Calculated properties

With r2SCAN+rVV10, we obtain for tetragonal Be₂SeS(102) (I4̄2d) a surface energy of 0.78 J/m2.
Calculations on monoclinic IrOsSiP₃(010) (Pm) with r²SCAN yield a surface energy of 1.78 J/m2.
With r2SCAN+rVV10, we obtain for orthorhombic Rh₃InTe₂S₃(010) (P2₁2₁2₁) a surface energy of 0.98 J/m2.
Calculations on triclinic IrTi₈Al₁₅O₄₀(11̄0) (P1) with r²SCAN yield a surface energy of 1.17 J/m2.
With r²SCAN, we obtain for hexagonal Al₆Au₅O₁₂(213̄0) (P6̄2m) a surface energy of 1.21 J/m2.
With r²SCAN, we obtain for the (10-11) surface of GaHf3N2 (P63/mmc) a surface energy of 1.92 J/m2.
With r²SCAN, we obtain for cubic WKO₃(100) (Pm3̄m) a surface energy of 1.12 J/m2.
Calculations on hexagonal Ga₂O₃(112̄0) (P6₃/mmc) with r²SCAN yield a surface energy of 1.39 J/m2.
Calculations on tetragonal Ge₅Te₂S₈(001) (P4̄) with r²SCAN yield a surface energy of 0.17 J/m2.
Calculations on orthorhombic CoFeZr(121) (Imma) with r²SCAN yield a surface energy of 2.26 J/m2.
Calculations on orthorhombic GaSr₅O₂(001) (Cmmm) with r²SCAN yield a surface energy of 0.41 J/m2.
Calculations on orthorhombic Sn₅Pt₃Mg(051) (Imm2) with r²SCAN yield a surface energy of 0.77 J/m2.
With r²SCAN, we obtain for tetragonal Mg₄YbLi₄(110) (I4/mmm) a surface energy of 0.54 J/m2.
Calculations on the (110) surface of Fe2C (Pnnm) with r²SCAN yield a surface energy of 2.01 J/m2.
Calculations on the (10-16) surface of Zr3Nb8C7 (P-3m1) with r²SCAN yield a surface energy of 2.18 J/m2.
Calculations on the (310) surface of ThTiO4 (I41/amd) with r²SCAN yield a surface energy of 0.96 J/m2.
With r²SCAN, we obtain for the (102) surface of ZrO2 (P42/nmc) a surface energy of 1.46 J/m2. When ZrO2 (tetragonal, P42/nmc) is measured, the mean surface energy is 0.9 J/m² (powder, nanostructure, surface enthalpy, nanocrystalline, area from XRD crystallite size, oxide melt solution calorimetry).
Calculations on the (001) surface of Y2Ge5 (Pmmn) with r²SCAN yield a surface energy of 1.00 J/m2.
Calculations on monoclinic Bi₃SbTeSe₃S₄(001) (Cm) with r2SCAN+rVV10 yield a surface energy of 0.23 J/m2.
With r2SCAN+rVV10, we obtain for hexagonal Zr₂S(202̄1) (P6₃/mmc) a surface energy of 1.96 J/m2.
With r²SCAN, we obtain for monoclinic NbTlO₄(010) (P2/c) a surface energy of 0.61 J/m2.
Calculations on the (0001) surface of SrCu9Al4 (R3c) with r²SCAN yield a surface energy of 1.47 J/m2.
With r²SCAN, we obtain for the (001) surface of Li8HgSn11Br32 (C2/m) a surface energy of 0.06 J/m2.
With r²SCAN, we obtain for the (02-21) surface of LaInO3 (R-3) (remark: may be polar) a surface energy of 0.82 J/m2.